PuPbCsS<sub>3</sub> [P2<sub>1</sub>/m] | r2SCAN+rVV10 shifted to the HSE06 gap | refractive index at long wavelengths 2.30 | electronic permittivity 5.30 | refractive index at 589 nm 2.48 | birefringence at long wavelengths 0.139 | birefringence at 589 nm 0.250 | onset of direct absorption at 1 per μm 2.26 eV
Ca<sub>3</sub>Li<sub>4</sub>Si<sub>2</sub>N<sub>6</sub> [C2/m] | r2SCAN shifted to the HSE06 gap | refractive index at long wavelengths 2.09 | electronic permittivity 4.38 | refractive index at 589 nm 2.16 | birefringence at long wavelengths 0.050 | birefringence at 589 nm 0.072 | Abbe number 24
C8H11N3O3S [P-1] | r2SCAN+rVV10 shifted to the HSE06 gap | refractive index at long wavelengths 1.69 | electronic permittivity 2.86 | refractive index at 589 nm 1.72 | birefringence at long wavelengths 0.213 | birefringence at 589 nm 0.235 | Abbe number 29
PtNiZnO<sub>4</sub> [Imma] | r2SCAN+U shifted to the HSE06 gap | refractive index at long wavelengths 2.28 | electronic permittivity 5.18 | refractive index at 589 nm 2.37 | birefringence at long wavelengths 0.135 | birefringence at 589 nm 0.144 | onset of direct absorption at 1 per μm 3.16 eV
Nd<sub>3</sub>Sb<sub>5</sub>O<sub>12</sub> [I-43m] | r2SCAN shifted to the HSE06 gap (remark: 4f levels left out) | refractive index at long wavelengths 2.10 | electronic permittivity 4.40 | refractive index at 589 nm 2.17 | Abbe number 21 | onset of direct absorption at 1 per μm 4.28 eV | calculated onset above band gap 0.00 eV
C4H14CoN2O6P2 [C2/c] | r2SCAN+rVV10 shifted to the HSE06 gap | refractive index at long wavelengths 1.54 | electronic permittivity 2.37 | refractive index at 589 nm 1.55 | birefringence at long wavelengths 0.021 | birefringence at 589 nm 0.022 | Abbe number 81
Tl<sub>3</sub>Na<sub>2</sub>RbCl<sub>6</sub> [C2/m] | r2SCAN+rVV10 shifted to the HSE06 gap | refractive index at long wavelengths 1.85 | electronic permittivity 3.44 | refractive index at 589 nm 1.90 | birefringence at long wavelengths 0.027 | birefringence at 589 nm 0.030 | Abbe number 24
PbBa<sub>4</sub>F<sub>10</sub> [I4/mmm] | r2SCAN shifted to the HSE06 gap+SOC | refractive index at long wavelengths 1.58 | electronic permittivity 2.48 | refractive index at 589 nm 1.59 | birefringence at long wavelengths 0.003 | birefringence at 589 nm 0.003 | Abbe number 57
Ag8SiS6 [Pmn21] | r2SCAN shifted to the HSE06 gap | refractive index at long wavelengths 2.72 | electronic permittivity 7.42 | refractive index at 589 nm 2.89 | birefringence at long wavelengths 0.023 | birefringence at 589 nm 0.058 | onset of direct absorption at 1 per μm 1.41 eV
SiSeS [C2/m] | r2SCAN+rVV10 shifted to the HSE06 gap | refractive index at long wavelengths 2.17 | electronic permittivity 4.73 | refractive index at 589 nm 2.25 | birefringence at long wavelengths 0.286 | birefringence at 589 nm 0.319 | Abbe number 21
GdLiSeS [R3m] | r2SCAN shifted to the HSE06 gap | refractive index at long wavelengths 2.44 | electronic permittivity 5.94 | refractive index at 589 nm 2.61 | birefringence at long wavelengths 0.109 | birefringence at 589 nm 0.143 | onset of direct absorption at 1 per μm 3.25 eV
C<sub>40</sub>H<sub>34</sub>N<sub>4</sub> [P-1] | r2SCAN+rVV10 shifted to the HSE06 gap | refractive index at long wavelengths 2.20 | electronic permittivity 4.85 | refractive index at 589 nm 3.36 | birefringence at long wavelengths 0.764 | birefringence at 589 nm 3.397 | onset of direct absorption at 1 per μm 1.84 eV
NaAgSnCl6 [P-31c] | r2SCAN+rVV10 shifted to the HSE06 gap | refractive index at long wavelengths 1.89 | electronic permittivity 3.57 | refractive index at 589 nm 1.96 | birefringence at long wavelengths 0.006 | birefringence at 589 nm 0.014 | Abbe number 15
SnGe<sub>6</sub>Se<sub>8</sub> [R-3] | r2SCAN+rVV10 shifted to the HSE06 gap | refractive index at long wavelengths 3.51 | electronic permittivity 12.3 | refractive index at 589 nm 4.49 | birefringence at long wavelengths 0.549 | birefringence at 589 nm 1.475 | onset of direct absorption at 1 per μm 1.02 eV
Rh<sub>2</sub>PdRb<sub>2</sub>S<sub>4</sub> [Fmmm] | r2SCAN shifted to the HSE06 gap | refractive index at long wavelengths 2.82 | electronic permittivity 7.93 | refractive index at 589 nm 2.85 | birefringence at long wavelengths 0.787 | birefringence at 589 nm 0.461 | onset of direct absorption at 1 per μm 1.27 eV
C<sub>11</sub>H<sub>10</sub>BF<sub>2</sub>IN<sub>2</sub> [P-1] | r2SCAN+rVV10 shifted to the HSE06 gap | refractive index at long wavelengths 1.99 | electronic permittivity 3.97 | refractive index at 589 nm 2.44 | birefringence at long wavelengths 0.838 | birefringence at 589 nm 1.724 | onset of direct absorption at 1 per μm 2.40 eV
CaB4Se7 [Pmn21] | r2SCAN shifted to the HSE06 gap | refractive index at long wavelengths 2.59 | electronic permittivity 6.71 | refractive index at 589 nm 2.73 | birefringence at long wavelengths 0.047 | birefringence at 589 nm 0.057 | Abbe number 15
BiNa<sub>4</sub>K<sub>2</sub>Sb [P-6m2] | r2SCAN shifted to the HSE06 gap+SOC | refractive index at long wavelengths 3.44 | electronic permittivity 11.9 | refractive index at 589 nm 3.25 | birefringence at long wavelengths 0.338 | birefringence at 589 nm 0.537 | onset of direct absorption at 1 per μm 0.31 eV
Ca<sub>3</sub>SiO<sub>4</sub>Br<sub>2</sub> [P-1] | r2SCAN shifted to the HSE06 gap | refractive index at long wavelengths 1.78 | electronic permittivity 3.16 | refractive index at 589 nm 1.80 | birefringence at long wavelengths 0.020 | birefringence at 589 nm 0.021 | Abbe number 42
weberite-type Na<sub>2</sub>Te<sub>2</sub>O<sub>7</sub> | r2SCAN shifted to the HSE06 gap | refractive index at long wavelengths 1.85 | electronic permittivity 3.42 | refractive index at 589 nm 1.90 | birefringence at long wavelengths 0.052 | birefringence at 589 nm 0.057 | onset of direct absorption at 1 per μm 3.23 eV
NaCuCl2 [Pnma] | r2SCAN shifted to the HSE06 gap | refractive index at long wavelengths 1.71 | electronic permittivity 2.91 | refractive index at 589 nm 1.74 | birefringence at long wavelengths 0.065 | birefringence at 589 nm 0.065 | Abbe number 35
trigonal NaCuZnF6 [P-31c, trigonal] | r2SCAN shifted to the HSE06 gap | refractive index at long wavelengths 1.56 | electronic permittivity 2.42 | refractive index at 589 nm 1.59 | birefringence at long wavelengths 0.063 | birefringence at 589 nm 0.076 | Abbe number 21
Ti<sub>3</sub>ZrSr<sub>4</sub>O<sub>12</sub> [P4/mmm] | r2SCAN shifted to the HSE06 gap | refractive index at long wavelengths 2.15 | electronic permittivity 4.62 | refractive index at 589 nm 2.22 | birefringence at long wavelengths 0.014 | birefringence at 589 nm 0.014 | Abbe number 21
TlLaS<sub>2</sub>O<sub>8</sub> [R-3m] | r2SCAN shifted to the HSE06 gap | refractive index at long wavelengths 1.73 | electronic permittivity 2.99 | refractive index at 589 nm 1.75 | birefringence at long wavelengths 0.004 | birefringence at 589 nm 0.004 | Abbe number 63